First-principles data

DFT (r2SCAN) predicts that cubic SnBa2SbO6 in Fm-3m has a transparency bandwidth above the lowest plasmon energy of 2.94 eV, a hyperbolic window width ΔE of 0.00 eV, a chroma C* of 31, a lightness in CIE L*a*b* colour space of 18, an a* value of 29 and a CIELAB yellow-blue coordinate b* of -11.
hybrid DFT (HSE06) predicts that In3GaSe3 in Pnnm has a calculated Eg of 0.95 eV.
DFT (r2SCAN) gives ZnAl in R-3m a density of 5.03 g/cm3, an E_hull (compound itself excluded from the hull) of 24 meV atom⁻¹, an atomization energy per atom of 2.51 eV/atom and a Fermi-level density of states of 0.29 per eV per atom.
DFT (r2SCAN) gives 10H-SiC in P3m1 a static εr of 9.9. In experiments on SiC (hexagonal, P63mc), the static permittivity is 10 (300 K).